Q: What does rev-vdW-DF2 give for adsorbed CH3C on Al/Cu-terminated η2-CuAl(001), axes b < c < a (lateral cell area: 1.23 nm²) (remark: not checked against measurements; the surface itself rearranges)?
A: The average formation energy per adsorbate with respect to CH4 and H2 gases, 4.9 adsorbates/nm² is 2.21 eV, the average formation energy per adsorbate with respect to CH4 and H2 gases, 5.7 adsorbates/nm² is 2.29 eV, the average formation energy per adsorbate with respect to CH4 and H2 gases, 8.1 adsorbates/nm² is 2.49 eV and the average formation energy per adsorbate with respect to CH4 and H2 gases, 8.9 adsorbates/nm² is 2.65 eV.